Computed values

Within r2SCAN ΔSCF on r2SCAN+rVV10 geometries, a surface In atom (bonded to 4 O, and to C of the adsorbate; 1.4 Å below the adsorbate-free surface's top heavy atom) beside reacted CO (turned into CHO2 (with OH from the slab, on In and Zn)) on amorphous InGaZnO4 with a surface OH density of 6.9 nm⁻² (0.86 nm⁻² coverage) (remark: its lab check passed, but had no case like this; one small patch, and a learned potential made the glass; the surface is metastable, as it has a lower form; its calibration, in a metal, may not carry over; other products may be lower) is found to have an In 3d5/2 core ionization energy (relative to the vacuum level of the surface with no adsorbate, calibrated using one experimental peak) of 449.61 eV.